Calculations on the Pt(Si)-Al(Si) associate in diamond cubic Si (space group Fd-3m) (charge 0, spin 1/2, about C1 symmetry, nucleus: Si with 3 Si at 2.34 to 2.36 Å and 1 Pt at 2.35 Å, with the most spin) with r2SCAN on HSE06 geometries yield a Voronoi spin population of the atom of 0.192 electrons.
With RPBE//r2SCAN+rVV10, we obtain for the reaction H2S(g) → SH* + H* (dissociative adsorption) at the two atoms of one dimer (bare As and bare As) on clean β2(2×4) reconstruction of GaAs(001) (topmost dimer, cell area 2.55 nm²) (remark: not checked against measurements) a ΔE_rxn from the separated reactants to the product of 0.78 eV.
With DFT-PBEsol, we obtain for a 4-atom Pt cluster on hydroxylated α-Al2O3(0001), with 15.3 bridging OH per nm² (lowest form found, unreacted with the surface) (remark: the same calculation in r2SCAN+rVV10 missed its lab check) an average adatom–adatom binding energy per atom of the cluster, isolated-adatom reference (positive = attractive) of 1.62 eV, an excess energy per atom relative to the bulk metal of 2.59 eV and a fragmentation energy into adsorbed clusters of 2 and 2 atoms of 3.07 eV.
Calculations on the bimolecular gas-phase exchange In(CH3)3 + SiCl4 → In(CH3)2Cl + SiCl3CH3 with ωB97X-D3(BJ) yield a r_In–Cl (new bond in product 1) of 2.36 Å, a MBO(In–Cl) for the new bond in the first product of 0.92, a Hirshfeld charge of In in the first product of 0.62 e, a length of the newly formed Si–C bond in the second product of 1.84 Å, a Mayer bond order between the newly bonded Si and C atoms in the second product of 1.18 and a Hirshfeld atomic charge of Si in the second reaction product of 0.36 e.
Calculations on the ion-pair process e⁻ + MnH(CO)2 → [MnH(CO)]⁻ + [CO]⁺ + e⁻ (gas phase) with B2GP-PLYP-D3(BJ)//ωB97X-D3(BJ) (remark: not checked against measurements; a ground state's spin is unsure; spin-contaminated) yield a thermodynamic threshold (T = 0 K) of 14.13 eV.
Calculations on an O atom (bonded to 3 Ga; 2.80 Å from the defect) at an O vacancy (charge +2; the missing O was bonded to 3 Ga; nearest metals Ga at 2.0 Å, Ga at 2.2 Å, Ga at 2.3 Å, Ga at 3.2 Å and Ga at 3.9 Å) in a-InGaO (In:Ga = 1:5) with DFT-r2SCAN (remark: not checked against measurements; a learned potential made the glass; without the cell's charged background, about 0.2 eV higher per unit of positive charge; with the core hole its sign may differ) yield an O 1s binding energy shift without final-state effects, relative to the O average in the defect-free film of 0.57 eV and a change in the atom's initial-state O 1s binding energy on introducing the defect of 0.79 eV.
Calculations on hexagonal AlB2 (space group P6/mmm) with DFT-PBEsol (remark: not checked against measurements) yield a ħ²ω_p² (Drude, E ∥ a) of 70.4 eV² and a cc component of the squared intraband plasma frequency, (ħω_p,cc)² of 106 eV².
Calculations on the gas-phase reaction Ir(hfac)(CO)2 → Ir(CO)2 + hfac (hfac: hexafluoroacetylacetonato) with a collision-limit estimate on r2SCAN-D4//PBE0-D3(BJ) (remark: not checked against measurements; spin-orbit coupling is treated only roughly) yield a maximum possible log10 k∞ at 200 °C, k∞ in s⁻¹ of -30.4, a maximum possible log10 k∞ at 300 °C, k∞ in s⁻¹ of -21.4 and a maximum possible log10 k∞ at 400 °C, k∞ in s⁻¹ of -15.2.